DFT results

formula  system  functional  remark  result
Ru(0001) with one hcp-bound O atom per four top-layer Ru atoms (2×2 periodicity)  C atom (in CH3Ga; bonded to 3 H and Ga) of reacted GaMe3 (split into CH3Ga (on Ru) and 2 × CH3 (on Ru)), 0.99 nm⁻² coverage  PBEsol ΔSCF on r²SCAN+rVV10 geometries  its lab check passed, but had no case like this; other products may be lower  C 1s binding energy (referenced to the Fermi level, calibrated to one measured line) 283.76 eV
bare α-Al2O3(0001)  C atom (in C4H12NSi; bonded to 3 H and Si; C-Si 1.86 Å) of the adsorbed product of the step SiMe2(NMe2)2 → SiMe2(NMe2)* + NMe2*, coverage 0.73 per nm²  PBEsol ΔSCF on r²SCAN+rVV10 geometries  its lab check passed, but had no case like this; the product may have lower forms  C 1s binding energy (referenced to the vacuum level of the adsorbate-free surface, calibrated to one measured line) 289.12 eV